First-principles data

Within r2SCAN+D3(BJ), a sheet of Hf2SSe3 in Pm (2 layers) is found to have a hole mass (harmonic mean over directions) of 0.210 m_e. Cd2Zn8Te3S3Se4 in Pm was studied in LDA, where its hole mass (harmonic mean over directions) equals 0.327 m_e and its energy of mixing from CdZn4S3Se2 and CdZn4Te3Se2 in the Cm structure equals 7.842 meV/atom. Within GGA-PBEsol, ordered Mg0.5Zn0.5F2 in I41md (remark: doubtful) is found to have a hole mass (harmonic mean over directions) of 2.857 m_e. A freestanding sheet of WTeS in C2/m (1 ML) was studied in GGA-PBE, where its hole mass (harmonic mean over directions) equals 1.761 m_e. Hf2ZrS6 in C2/m was studied in optB88-vdW, where its hole mass (harmonic mean over directions) equals 0.660 m_e. Within LDA, Ga2Al2SbAs3 in Pm is found to have a hole mass (harmonic mean over directions) of 0.117 m_e and an energy of mixing from GaAlSb2 and GaAlAs2 in the R3m structure of 15.66 meV/atom. Sc3GaInN5 in Fmm2 was studied in GGA-PBEsol (remark: doubtful), where its hole mass (harmonic mean over directions) equals 0.323 m_e. Within r²SCAN, lithium tantalate in C2/m (remark: doubtful) is found to have a hole mass (harmonic mean over directions) of 1.461 m_e. Within optB88-vdW, a freestanding sheet of Hf2ZrS4Te2 in C2/m (thickness of 2 layers) is found to have a hole mass (harmonic mean over directions) of 0.238 m_e. Within r²SCAN, ordered W0.5Mo0.5Te2 in Pmma (remark: doubtful) is found to have a hole mass (harmonic mean over directions) of 0.594 m_e. Within mBJ, Al5In3P3As2Sb3 in Pm is found to have a hole mass (harmonic mean over directions) of 0.246 m_e. NaLi3Nb4O12 in R3 was studied in GGA-PBEsol (remark: doubtful), where its hole mass (harmonic mean over directions) equals 2.563 m_e. A freestanding sheet of 3R-molybdenum diselenide (thickness of 2 layers) was studied in PBE+D3(BJ), where its hole mass (harmonic mean over directions) equals 1.318 m_e. Within r²SCAN, SnGeS2Se2 in P21/m (remark: doubtful) is found to have a hole mass (harmonic mean over directions) of 0.624 m_e. MgZnSn2O6 in R3 was studied in LDA, where its hole mass (harmonic mean over directions) equals 2.154 m_e. Mg5CdPb6O12 in I4mm was studied in r2SCAN+rVV10, where its hole mass (harmonic mean over directions) equals 1.360 m_e. K2H4PN in Pm was studied in GGA-PBE (remark: doubtful), where its hole mass (harmonic mean over directions) equals 2.790 m_e. CdZn4S4Se in R3m was studied in GGA-PBEsol, where its hole mass (harmonic mean over directions) equals 0.398 m_e. Within r2SCAN+D3(BJ), a freestanding sheet of ordered SnSe1.25S0.75 in Cm (thickness of 2 layers) is found to have a hole mass (harmonic mean over directions) of 0.419 m_e. LiFeF4 in Cmmm was studied in GGA-PBE (remark: not the ground state; doubtful), where its hole mass (harmonic mean over directions) equals 2.361 m_e. A freestanding sheet of MoTe4Br in P-1 (thickness of 2 layers) was studied in LDA (remark: doubtful), where its hole mass (harmonic mean over directions) equals 0.583 m_e. Within r²SCAN, ZrGe2Si3N8 in Pm is found to have a hole mass (harmonic mean over directions) of 1.394 m_e. ordered Mg0.5Zn0.5Br2 in C2/m was studied in PBEsol+D3(BJ) (remark: doubtful), where its hole mass (harmonic mean over directions) equals 1.056 m_e. Within GGA-PBE, BeZn5O6 in P31m is found to have a hole mass (harmonic mean over directions) of 0.674 m_e, a shear modulus (Hill average) of 50.94 GPa, a Young's modulus (Hill average) of 136.2 GPa, a highest zone-centre vibration of the computed cell of 666.6 cm⁻¹, an energy of mixing from BeO and ZnO in the P63mc structure of 29.94 meV/atom and a Poisson's ratio (Hill average) of 0.337. Within r²SCAN, Li4S3O in P3m1 is found to have a hole mass (harmonic mean over directions) of 1.349 m_e. In5GaAl2P6Sb2 in Fmm2 was studied in SCAN, where its hole mass (harmonic mean over directions) equals 0.277 m_e. Hg3AsSe3SI in P63mc was studied in r2SCAN+D3(BJ) (remark: doubtful), where its hole mass (harmonic mean over directions) equals 1.268 m_e. Cd2HgZn2SeS4 in Cm was studied in GGA-PBE, where its hole mass (harmonic mean over directions) equals 0.226 m_e and its energy of mixing from Cd2HgZn2S5 and Cd2HgZn2Se5 in the Cm structure equals 5.184 meV/atom. Within r2SCAN+D3(BJ), a freestanding sheet of tetragonal barium tetrafluorostannate (thickness of 2 layers) is found to have a hole mass (harmonic mean over directions) of 1.878 m_e. Within LDA, a sheet of WMoSe4 in Pmma (2 layers) is found to have a hole mass (harmonic mean over directions) of 1.393 m_e. A freestanding sheet of P-gold monobromide (1 ML) was studied in PBE+D3 (remark: doubtful), where its hole mass (harmonic mean over directions) equals 0.774 m_e. Within GGA-PBEsol, NaLiY2Se4 in C2/m is found to have a hole mass (harmonic mean over directions) of 0.423 m_e, a shear modulus (Hill average) of 27.50 GPa, a Young's modulus (Hill average) of 68.04 GPa, a Poisson's ratio (Hill average) of 0.237 and a longitudinal speed of sound in a polycrystal of 4.159 km/s.